DFT results

Q: What does SevenNet-l3i5+D3(BJ) (machine-learned potential) give for trigonal Li2TeCl6 (space group P-31m) (+3% uniaxial strain along [1-100])?
A: The elastic strain energy is 2.466 meV atom⁻¹ and the σ (uniaxial, tension positive) is 1.085 GPa.

Q: What does N12 give for tetragonal Al7PSb6 (space group I-4m2) (remark: doubtful)?
A: The direction-averaged optical dielectric constant is 11.16 and the n_∞ (orientational average) is 3.341.

Task: estimate the DFT (PBEsol) result for GaCuSO (space group R3m) (remark: without LO-TO splitting).
Answer: maximum zone-center phonon frequency (no LO-TO splitting) 616 cm⁻¹

Q: What does vdW-DF-C09 give for SrBaZrVO6 (space group F-43m)?
A: The net spin moment is 0.10 μB/atom.

Task: estimate the HSE12 result for monoclinic Cu2In3Au2 (space group C2/m).
Answer: density of electronic states g(E) within roughly 0.2 eV on either side of the Fermi level 0.258 states/eV per atom

Task: estimate the ωB97X result for hexagonal SrHOBr (space group P63mc) (on the lattice of SrHOCl).
Answer: calculated bandgap energy 10.66 eV

Task: estimate the DFT (r2SCAN) result for CsMg2Hg2As3 (space group Pmmm).
Answer: calculated minimum direct band gap 0.325 eV

Q: What does SevenNet-0 (machine-learned potential) give for tetragonal FeNiAl2 (space group P4/mmm)?
A: The mean atomic volume is 11.9 Å³ per atom.

Q: What does PET-OMat-S (machine-learned potential) give for orthorhombic CoNiB (space group Aem2) (-1.5% biaxial strain in the (100) plane)?
A: The elastic strain energy is 5.785 meV atom⁻¹ and the average in-plane stress (tensile positive) is -7.240 GPa.

Task: estimate the DFT-LDA result for orthorhombic Br (space group Immm).
Answer: density of electronic states g(E) within roughly 0.2 eV on either side of the Fermi level 0.463 states/eV per atom and mean Fermi speed 10.31 10⁵ m/s

Task: estimate the hybrid DFT (HSE06) result for cubic Pb6SiSe8 (space group F-43m).
Answer: mass per unit volume 5.266 g/cc, average nearest-neighbour interatomic distance 2.594 angstrom, unit-cell parameter a 13.39 angstrom and average distance from the Se site to the atoms in its nearest-neighbour shell 2.635 angstrom

Task: estimate the hybrid DFT (HSE06) result for tetragonal WFe2Ni (space group P4/mmm) (remark: doubtful).
Answer: calculated bandgap energy 0.00 eV

Q: What does optB88-vdW+U give for triclinic C8H12Cl4N4O2V2 (space group P-1) (at 0.5 GPa)?
A: The maximum site-projected spin moment is 1.017 μ_B.

Task: estimate the DFT (r2SCAN) result for MgHg3Se4 (space group R3m).
Answer: mean atomic volume 28.8 Å³ per atom

Q: What does DFT (PBEsol) give for Y5TiZn6 (space group Immm)?
A: The incompressibility is 73 GPa.

Q: What does SCAN give for orthorhombic IrF4 (space group Fdd2)?
A: The maximum site-projected spin moment is 0.699 μ_B.